First-principles data

HSEsol gives a neutral tellurium monovacancy (10-fold site) in orthorhombic BaTiTe2H2 in Pmm2 (under +0.75% of biaxial strain in the (100) plane (on the ordered crystal's own axes), 24-atom cell) a theoretical widest gap near the Fermi level of 0.216 eV and a theoretical gap between filled and empty levels of 0.216 eV.

vdW-DF-C09 predicts that a substitutional oxygen impurity at the nitrogen site in a sheet of BN (1 in 16) has a theoretical widest gap near the Fermi level of 4.422 eV and a theoretical gap between filled and empty levels of 0.000 eV.

HSE06@PBE gives a neutral oxygen monovacancy (site 3 of 3) in monoclinic SnSi2O6 in C2 (36-atom cell) a theoretical widest gap near the Fermi level of 4.807 eV and a theoretical gap between filled and empty levels of 4.807 eV.

DFT-PBE predicts that a neutral sodium-on-lithium antisite defect in trigonal NaLiTa2O4 in P-3m1 (under -0.8% of biaxial strain in the (0001) plane, 32-atom cell) has a theoretical widest gap near the Fermi level of 1.730 eV and a theoretical gap between filled and empty levels of 1.730 eV.

DFT-PBE predicts that Cd2MnS3 in P3m1 (remark: not the ground state) has a theoretical widest gap near the Fermi level of 0.334 eV and a theoretical gap between filled and empty levels of 0.334 eV.

MS2 gives tetragonal HfZr3O8 in I-42m a theoretical widest gap near the Fermi level of 4.478 eV and a theoretical gap between filled and empty levels of 4.478 eV.

HSE06@PBE gives a neutral O vacancy (next to 2 Al, 1 Ga and 1 In) in InGa2AlO6 in Cm (30-atom cell) a theoretical widest gap near the Fermi level of 3.052 eV and a theoretical gap between filled and empty levels of 3.052 eV.

DFT (LDA) predicts that a substitutional chlorine impurity at the sulfur site in rhombohedral Zn2STe in R3m (1 in 7) has a theoretical widest gap near the Fermi level of 0.202 eV and a theoretical gap between filled and empty levels of 0.000 eV. In the lab, undoped ZnS0.5Te0.5 (alloy) shows a band gap of 2.36 eV.